According to GGA-PBEsol, rhombohedral NiPt (#166) (spins alternating (11-20) planes) (remark: doubtful) has a density of states within about 0.4 eV of the Fermi energy of 1.822 states/eV per atom.
According to LDA, hexagonal W3AlC2 (#194) (+3.38% shear strain between [11-20] and [0001]) has a density of states within about 0.4 eV of the Fermi energy of 0.647 states/eV per atom.
According to r²SCAN, orthorhombic Hf3Nb2WN6 (#65) has a density of states within about 0.4 eV of the Fermi energy of 0.425 states/eV per atom.
According to LDA, monoclinic MnFe2 (#12) (+1.2% uniaxial strain along [001]) has a density of states within about 0.4 eV of the Fermi energy of 1.104 states/eV per atom and a maximum local spin moment of 1.878 μB.
According to r²SCAN, cubic Pt3Bi2Se2 (#199) has a density of states within about 0.4 eV of the Fermi energy of 0.257 states/eV per atom.
According to GGA-PBEsol, trigonal Ti3Nb3Al2C4 (#156) has a density of states within about 0.4 eV of the Fermi energy of 0.324 states/eV per atom.
According to AM05, CoIn3 (P42/mnm) (-1.5% biaxial strain in the (001) plane) has a density of states within about 0.4 eV of the Fermi energy of 0.442 states/eV per atom.
According to GGA-PBE, orthorhombic RuCoNi2Si8 (#65) (+2.25% biaxial strain in the (001) plane, other dimensions held) has a density of states within about 0.4 eV of the Fermi energy of 0.296 states/eV per atom, an E(ε) − E(0) of 13.45 meV atom⁻¹ and a ⟨σ∥⟩ (tension positive) of 6.835 GPa.
According to rev-vdW-DF2, cubic MoGe (#198) has a density of states within about 0.4 eV of the Fermi energy of 0.723 states/eV per atom.
At the PBE+D3(BJ) level, W3TaS4Se4 (P3m1) shows a density of states within about 0.4 eV of the Fermi energy of 0.194 states/eV per atom.
At the rev-vdW-DF2 level, trigonal ordered SnS0.75SeTe0.25 (#156) (on the lattice of W4S3Se4Te) shows a density of states within about 0.4 eV of the Fermi energy of 0.551 states/eV per atom.
At the r²SCAN level, orthorhombic La2Ag3Cu3Al4 (#38) (-1.6% uniaxial strain along [010]) shows a density of states within about 0.4 eV of the Fermi energy of 0.418 states/eV per atom, an E(ε) − E(0) of 1.609 meV atom⁻¹ and a σ (uniaxial, tension positive) of -1.916 GPa.
At the GGA-PBEsol level, rhombohedral LaRh3 (#166) (+2% uniaxial strain along [11-20], other dimensions held) shows a density of states within about 0.4 eV of the Fermi energy of 0.966 states/eV per atom, an E(ε) − E(0) of 4.543 meV atom⁻¹ and a σ (uniaxial, tension positive) of 4.516 GPa.
At the GGA-PBEsol level, PtRh2Ni3Al6 (Pmm2) shows a density of states within about 0.4 eV of the Fermi energy of 0.446 states/eV per atom.
According to LDA, Hf2WMoO8 (Cmmm) has a density of states within about 0.4 eV of the Fermi energy of 0.495 states/eV per atom, a spin polarisation near the Fermi level of 6.53 % and a maximum local spin moment of 1.620 μB.
According to GGA-PBE, monoclinic ordered In0.5Ga0.5Se0.5Te0.5 (#8) (-1.5% biaxial strain in the (100) plane) has a density of states within about 0.4 eV of the Fermi energy of 0.396 states/eV per atom.